First-principles data

r2SCAN predicts that AgIn4Pd2Sr (Immm) has a volume per atom of 22.5 Å3/atom.

LDA gives S3SnZn (R-3) a volume per atom of 20.1 Å3/atom.

MACE-MPA-0 (machine-learned potential) gives GaLa2Ni (R3m) (remark: doubtful: it relaxed to a cell whose proportions differ from the given one's by over 8%) a volume per atom of 23.6 Å3/atom.

PBEsol gives Al2As5In4P (P3m1) (remark: doubtful: the gap is so narrow that the bands may be inverted) a hole effective mass (harmonic mean over directions) of 0.071 m_0.